Calculated properties

La4Sb8Zn3 in I-42m by r²SCAN+rVV10 => density 7.00 g/cm³, energy above competing phases -3 meV/atom, cohesive energy 3.84 eV/atom, states at Fermi level 0.21 per eV per atom